First-principles data

Compound & System & Method & Remark & Result \\
\hline
InF3(01-12) & ligand transfer F* + Zn(C2H5)2 → C2H5* + ZnF(C2H5), which hands C2H5 to a top In atom (originally bonded to 6 F), 1.17 nm² cell & r2SCAN+rVV10 & other bonds change too; the saddle may be that of another motion & atomic charge of the reacting F atom at the transition state from Bader analysis -0.77 e; atomic charge of the reacting Zn atom at the transition state from Bader analysis 1.06 e; atomic charge of the reacting C atom at the transition state from Bader analysis -0.24 e \\
the reaction MoCl4* → MoCl3* + Cl* on Si-terminated tetragonal MoSi2(112) precovered with 7.3 H per nm² & 1.24 nm² cell & harmonic transition-state theory on r2SCAN+rVV10//rev-vdW-DF2 & the same calculation in rev-vdW-DF2 missed its lab check on clean surfaces' barriers; the layer rearranges into a higher form than its reference, and a lower one may exist; may be too fast, as any rise to the separated fragments isn't counted & log10(k1/s⁻¹), forward step, T = 200 °C 10.2; log10(k1/s⁻¹), forward step, T = 300 °C 10.7; log10(k1/s⁻¹), forward step, T = 400 °C 11.1; log10 of the reactive sticking coefficient at 300 °C, neglecting site blocking by the layer 0.0 \\
amorphous indium gallium zinc oxide with an atomic ratio of In:Ga:Zn = 2:1:3 & O atom (bonded to 4 Zn; 2.40 Å from the defect) at interstitial H (charge -1; as H on metal; nearest metals Zn at 1.9 Å, In at 1.9 Å, Zn at 2.1 Å, Zn at 2.2 Å and In at 3.4 Å) & LAK on r2SCAN geometries & such values missed their lab check; a learned potential made the glass; usually not the lowest form at this charge; includes a lasting rearrangement of the glass & C_Q(¹⁷O) 2.00 MHz \\
parallel-plate capacitor of wurtzite-type GaN(0001) with both Rh(111) plates grounded & thickness = 8 cation planes, misfit strain applied to the fcc Rh electrodes, abrupt interfaces and a single domain assumed & PBEsol in Quantum ESPRESSO on r2SCAN+rVV10 geometries & not checked against measurements & Ez in the film (+z along the out-of-plane polarization) 0.9 MV/cm \\